We ran PET-OMAD-S (machine-learned potential) on W2SnP (P4mm) and found that its lowest optical phonon at the zone centre (negative if imaginary) is 111.4 cm⁻¹.